Simulation summary

Mn₆InGaC₂ (Fm3̄m), +2% [001] uniaxial strain | SCAN+rVV10 | near-Fermi-level density of states (DOS, window half-width ≈ 0.2 eV) 0.451 states/eV per atom | spin polarization P close to the Fermi level -48.44 % | largest single-site spin moment (m_max) 3.438 μ_B
Sn3Si2 (Imm2), -0.5% uniaxial strain along [010] | r2SCAN (remark: without LO-TO splitting) | ω_max(Γ) 384 cm-1
Al₂WMo (Fm3̄m) | PET-MAD-S 1.6 (machine-learned potential) (remark: doubtful: the cell is unstable against strain in DFT) | elastic stiffness coefficient c11 61.23 GPa | elastic stiffness coefficient c12 249.7 GPa | elastic stiffness coefficient c44 134.0 GPa
SrErIr₄ (F4̄3m) | PBEsol | cell volume per atom 18 Å^3/atom